DFT results

According to B3LYP-D4/C-PCM with 12 explicit outer waters, Ga(C₂H₃N₃)(OH)(H₂O)₄²⁺ (aq) (octahedral, singlet, ligand bound by 1 ring N, protonated at ring N; ligand, in any protonation state: 1,2,3-triazole) has a mean bond length from Ga to the ligand's ring N of 2.087 Å, a mean bond length from Ga to hydroxide of 1.905 Å, a mean bond length from Ga to water of 2.033 Å, a number of hydrogen bonds donated to the outer waters of 10 and a number of hydrogen bonds accepted from the outer waters of 3.